crystal; space group; system; method; result
Zr3CuAs; Cmcm; -; DFT-PBEsol; volume 19.8 Å³/atom
Sc2GeO5; C2/c; -2% [010] uniaxial strain; DFT-r2SCAN; calculated band gap 4.99 eV
C20H8I2Mn2O8S2; P-1; -; LDA+U; calculated smallest direct gap 1.890 eV
CoPt2Cu2; P-3m1; -; DFT-PBEsol; volume 12.9 Å³/atom